Simulation summary

hybrid DFT (HSE06) gives Hg replacing Si in alpha-quartz silicon(IV) oxide (N↑ − N↓ equivalent to 1 μB at q = -1 and 0 μB at q = -2, higher-lying local minimum at q = -2) (remark: such values missed their lab check) a relaxation energy (charge -1, from the geometry of charge -2) of 0.90 eV, a Huang Rhys factor (charge -1, from the geometry of charge -2) of 24, an effective phonon energy (charge -1, along the -1/-2 configuration coordinate) of 27 meV, a relaxation energy (charge -2, from the geometry of charge -1) of 0.88 eV, a Huang Rhys factor (charge -2, from the geometry of charge -1) of 24 and an effective phonon energy (charge -2, along the -1/-2 configuration coordinate) of 26 meV.
DFT (r2SCAN) gives Na replacing Hf in m-hafnium(IV) oxide (N↑ − N↓ equivalent to 1 μB at q = 0 and 0 μB at q = -1, higher-lying local minimum at q = -1) (remark: such values missed their lab check) a relaxation energy (charge -1, from the geometry of charge 0) of 1.58 eV.
DD-r2SCAN gives a vacancy of Ga next to a vacancy of O in InGaZnO4 (P2/m) (with its cations ordered, on the O site with 2 Ga + 2 Zn neighbours at a mean 2.03 Å, net spin 1 μB at charge +2 and 2 μB at charge +1, in a metastable form at charge +1) (remark: one charge is never the lowest (negative U); such values missed their lab check) a relaxation energy (charge +2, from the geometry of charge +1) of 1.52 eV, a Huang Rhys factor (charge +2, from the geometry of charge +1) of 64, an effective phonon energy (charge +2, along the +2/+1 configuration coordinate) of 21 meV, an effective phonon energy (charge +1, along the +2/+1 configuration coordinate) of 20 meV and an emission width at 0 K (hole capture at charge +1) of 0.50 eV.
DFT (r2SCAN) predicts that N on Si's site in β-Si3N4 (P63/m) (net spin 1 μB at charge -4 and 0 μB at charge -5) (remark: one charge is never the lowest (negative U); the same atoms are lower as another defect; an unsure charge correction; such values missed their lab check) has a relaxation energy (charge -4, from the geometry of charge -5) of 1.37 eV, a Huang Rhys factor (charge -4, from the geometry of charge -5) of 32, an effective phonon energy (charge -4, along the -4/-5 configuration coordinate) of 39 meV, a relaxation energy (charge -5, from the geometry of charge -4) of 1.21 eV, a Huang Rhys factor (charge -5, from the geometry of charge -4) of 26 and an effective phonon energy (charge -5, along the -4/-5 configuration coordinate) of 41 meV.
HISS gives Al on a lattice site in diamond (carbon) (μ_tot(q = 0) = 1 μB, μ_tot(q = -1) = 0 μB) (remark: such values missed their lab check) a relaxation energy (charge 0, from the geometry of charge -1) of 0.28 eV, a Huang Rhys factor (charge 0, from the geometry of charge -1) of 2.4, an effective phonon energy (charge 0, along the 0/-1 configuration coordinate) of 113 meV, a relaxation energy (charge -1, from the geometry of charge 0) of 0.32 eV, a Huang Rhys factor (charge -1, from the geometry of charge 0) of 2.5 and an effective phonon energy (charge -1, along the 0/-1 configuration coordinate) of 129 meV.
HISS predicts that the Al–vacancy pair (V_Si–Al_Si) in diamond cubic elemental silicon (Fd-3m) (μ_tot(q = +1) = 0 μB, μ_tot(q = 0) = 1 μB) (remark: such values missed their lab check) has a relaxation energy (charge +1, from the geometry of charge 0) of 0.08 eV, a Huang Rhys factor (charge +1, from the geometry of charge 0) of 3.8, an effective phonon energy (charge +1, along the +1/0 configuration coordinate) of 21 meV, a relaxation energy (charge 0, from the geometry of charge +1) of 0.08 eV, a Huang Rhys factor (charge 0, from the geometry of charge +1) of 3.9 and an effective phonon energy (charge 0, along the +1/0 configuration coordinate) of 22 meV.
HISS predicts that Mn on La's site in hexagonal La2O3 (P-3m1) (net spin 3 μB at charge +1 and 4 μB at charge 0, in a metastable form at charge +1) (remark: one charge is never the lowest (negative U); may be a broken-symmetry spin state; such values missed their lab check) has a relaxation energy (charge +1, from the geometry of charge 0) of 1.12 eV, a Huang Rhys factor (charge +1, from the geometry of charge 0) of 41, an effective phonon energy (charge +1, along the +1/0 configuration coordinate) of 22 meV, a relaxation energy (charge 0, from the geometry of charge +1) of 1.22 eV, a Huang Rhys factor (charge 0, from the geometry of charge +1) of 42 and an effective phonon energy (charge 0, along the +1/0 configuration coordinate) of 25 meV.
HISS gives Ge replacing N in wurtzite aluminium nitride (μ_tot(q = +4) = 1 μB, μ_tot(q = +3) = 2 μB) (remark: one charge is never the lowest (negative U); an unsure charge correction; such values missed their lab check) a relaxation energy (charge +4, from the geometry of charge +3) of 1.08 eV, a Huang Rhys factor (charge +4, from the geometry of charge +3) of 39, an effective phonon energy (charge +4, along the +4/+3 configuration coordinate) of 24 meV, a relaxation energy (charge +3, from the geometry of charge +4) of 2.09 eV, a Huang Rhys factor (charge +3, from the geometry of charge +4) of 76 and an effective phonon energy (charge +3, along the +4/+3 configuration coordinate) of 26 meV.
HISS predicts that a vacancy of O next to interstitial H in wurtzite ZnO (P63mc) (net spin 0 μB at charge +3 and 1 μB at charge +2, in a metastable form at charge +2) (remark: one charge is never the lowest (negative U); the pair isn't bound at some charges; from an extrapolated curve; such values missed their lab check) has a relaxation energy (charge +2, from the geometry of charge +3) of 1.06 eV and a Huang Rhys factor (charge +2, from the geometry of charge +3) of 55.
hybrid DFT (HSE06) gives a Rh interstitial in α-aluminum(III) oxide (R-3c) (μ_tot(q = -1) = 0 μB, μ_tot(q = -2) = 1 μB) (remark: the same atoms are lower as another defect; from an extrapolated curve; such values missed their lab check) a relaxation energy (charge -2, from the geometry of charge -1) of 1.71 eV and a Huang Rhys factor (charge -2, from the geometry of charge -1) of 43.
HISS gives P replacing Ga in zinc-blende gallium monoarsenide (F-43m) (N↑ − N↓ equivalent to 1 μB at q = +1 and 0 μB at q = 0, higher-lying local minimum at q = 0) (remark: the same atoms are lower as another defect; such values missed their lab check) a relaxation energy (charge +1, from the geometry of charge 0) of 0.15 eV, a Huang Rhys factor (charge +1, from the geometry of charge 0) of 8.1, an effective phonon energy (charge +1, along the +1/0 configuration coordinate) of 17 meV, a relaxation energy (charge 0, from the geometry of charge +1) of 0.15 eV, a Huang Rhys factor (charge 0, from the geometry of charge +1) of 8.0 and an effective phonon energy (charge 0, along the +1/0 configuration coordinate) of 18 meV.
DFT (r2SCAN) gives W replacing Ga in cubic gallium monophosphide (μ_tot(q = 0) = 1 μB, μ_tot(q = -1) = 0 μB) (remark: such values missed their lab check) a relaxation energy (charge 0, from the geometry of charge -1) of 0.08 eV, a Huang Rhys factor (charge 0, from the geometry of charge -1) of 2.7, an effective phonon energy (charge 0, along the 0/-1 configuration coordinate) of 24 meV, a relaxation energy (charge -1, from the geometry of charge 0) of 0.08 eV, a Huang Rhys factor (charge -1, from the geometry of charge 0) of 2.7 and an effective phonon energy (charge -1, along the 0/-1 configuration coordinate) of 24 meV.